Computed values

crystal & symmetry & theory & remark & ω$_{max}$(Γ) [cm^-1] \\
\hline
CdPb$_{2}$SeTe$_{2}$ & I4/mmm & PET-OMat-S (machine-learned potential) & without LO-TO splitting & 156 \\